formula & case & method & remark & result \\
\hline
uncovered (110) face of tungsten & surface W atom (bonded to H and 10 W, and to Br of the adsorbate; 0.1 Å above the adsorbate-free surface's top heavy atom) beside reacted HBr (split into Br (on W) and H (on W)), coverage = 0.88/nm2 & RPBE ΔSCF on r²SCAN+rVV10 geometries & its lab check passed, but had no case like this; other products may be lower & W 4f7/2 BE (vs. EF, one-point calibration to experiment) 31.36 eV; W 4f7/2 BE shift from the substrate signal -0.03 eV \\
uncovered (111) face of rhodium & W atom (in C4O4W; bonded to 4 C, and to 3 Rh of the surface) of reacted W(CO)6 (split into C4O4W (on Rh) and 2 × CO (on Rh)), coverage = 1.01/nm2 & r²SCAN ΔSCF on r²SCAN+rVV10 geometries & its lab check passed, but had no case like this; its calibration, in a metal, may not carry over; other products may be lower; less sure for a transition metal in a compound & W 4f7/2 BE (vs. EF, one-point calibration to experiment) 30.92 eV \\
orthorhombic Hf0.5Zr0.5O2 between W(001) electrodes & W atom (bonded to 9 W at 2.58 to 3.44 Å and 1 Zr at 3.10 Å; in the electrode's outer plane that the polarization points away from) in a stack & PBEsol ΔSCF on r²SCAN geometries & atoms' shifts narrowly missed their lab check; one small model of the interface & W 4f7/2 BE (vs. EF, calibrated to one measured line) 30.77 eV; W 4f chemical shift from the mean binding energy in the electrode interior -0.27 eV; initial-state W 4f binding-energy shift with respect to the average line position in the electrode interior -0.11 eV; final-state (screening) contribution to the W 4f binding-energy shift, referenced to the electrode-interior average -0.16 eV \\
amorphous HfO2 between W(110) electrodes with 6.2 more O per nm² & W atom (bonded to 13 W at 2.51 to 3.17 Å; 2.3 Å into the electrode from the electrode's outer plane) in a stack & LAK ΔSCF on r²SCAN geometries & atoms' shifts narrowly missed their lab check; one small model of the interface; the stack has a lower, rebuilt form & W 4f7/2 BE (vs. EF, calibrated to one measured line) 31.17 eV; W 4f chemical shift from the mean binding energy in the electrode interior 0.01 eV \\
gaseous tetrachlorooxotungsten (WOCl4) & W atom (bonded to O and 4 Cl), isolated molecular species & PBEsol ΔSCF on r²SCAN+rVV10 geometries & its lab check passed, but lacked some of these elements; its calibration, in a metal, may not carry over; functionals disagree widely; less sure for a transition metal in a compound & W 4f7/2 binding energy (referenced to the vacuum level, calibrated to one measured line) 42.41 eV \\
dried a-SiO2 with strained, exposed Si atoms and 1.4 free OH groups per nm² & W atom (in F5W; bonded to 5 F, and to O of the surface) of reacted WF6 (split into F5W (on O) and F (on Si)), coverage = 0.69/nm2 & HSE06 ΔSCF on r²SCAN+rVV10 geometries & its lab check passed, but had no case like this; one small patch, and a learned potential made the glass; the surface is metastable, as it has a lower form; its calibration, in a metal, may not carry over; other products may be lower; less sure, as electrons probably drifted into a level that the hole pulls down; functionals disagree widely; less sure for a transition metal in a compound & W 4f7/2 XPS binding energy referred to the vacuum level of the surface before adsorption and calibrated to a single measured peak 44.81 eV \\
amorphous InGaZnO4 with 6.9 OH per nm² & W atom (in F5W; bonded to 5 F, and to 2 O of the surface) of the adsorbed product of the step O-H* + WF6 → O-WF5* + HF, coverage 0.86 per nm² & r²SCAN ΔSCF on r²SCAN+rVV10 geometries & its lab check passed, but had no case like this; one small patch, and a learned potential made the glass; the surface is metastable, as it has a lower form; its calibration, in a metal, may not carry over; the product may have lower forms; less sure, as electrons probably drifted into a level that the hole pulls down; functionals disagree widely; less sure for a transition metal in a compound & W 4f7/2 XPS binding energy referred to the vacuum level of the surface before adsorption and calibrated to a single measured peak 41.98 eV \\
a-SiO2 between two W(110) contacts (1.8 extra O/nm²) & W atom (bonded to 14 W at 2.72 to 3.17 Å; 4.4 Å into the electrode from the electrode's outer plane) in a stack & PBEsol ΔSCF on r²SCAN geometries & atoms' shifts narrowly missed their lab check; one small model of the interface; the stack has a lower, rebuilt form & W 4f7/2 BE (vs. EF, calibrated to one measured line) 31.15 eV; W 4f chemical shift from the mean binding energy in the electrode interior 0.00 eV; initial-state W 4f binding-energy shift with respect to the average line position in the electrode interior 0.00 eV; final-state (screening) contribution to the W 4f binding-energy shift, referenced to the electrode-interior average 0.00 eV \\
a-Si3N4 with 4.3 NH2 sites and 4.3 NH sites per nm² of surface & W atom (in C6O6W; bonded to 6 C) of reacted W(CO)6 (inserted into a surface Si-N bond), coverage = 0.86/nm2 & r²SCAN ΔSCF on r²SCAN+rVV10 geometries & its lab check passed, but had no case like this; one small patch, and a learned potential made the glass; the surface is metastable, as it has a lower form; its calibration, in a metal, may not carry over; other products may be lower; less sure for a transition metal in a compound & W 4f7/2 XPS binding energy referred to the vacuum level of the surface before adsorption and calibrated to a single measured peak 34.98 eV \\
bare AlN(10-10) & W atom (in F4W; bonded to 4 F, and to 2 N of the surface) of reacted WF6 (split into F4W (on Al and N) and 2 × F (on Al)), coverage 1.08 per nm² & PBEsol ΔSCF on r²SCAN+rVV10 geometries & its lab check passed, but had no case like this; its calibration, in a metal, may not carry over; other products may be lower; less sure, as electrons probably drifted into a level that the hole pulls down; less sure for a transition metal in a compound & W 4f7/2 XPS binding energy referred to the vacuum level of the surface before adsorption and calibrated to a single measured peak 39.71 eV \\